Si (elemental silicon) [Fd-3m, #227], N substituting for Si at an undissociated 60° dislocation, Burgers vector 1/2⟨110⟩, line along ⟨110⟩, glide plane (111), core structure: glide set, with a 5/7 ring and its core atoms paired along the line, one defect per 15.4 Å of line; r2SCAN; nearest-neighbour distance of N in the bulk, charge state 0: 1.84 Å; Löwdin partial charge of N in the bulk for the 0 charge state: -0.86 e; Hirshfeld-projected atomic moment of nitrogen in the bulk for defect charge 0: 0.07 μB; defect-induced volume change upon relaxation in the bulk, charge 0: -18.7 Å3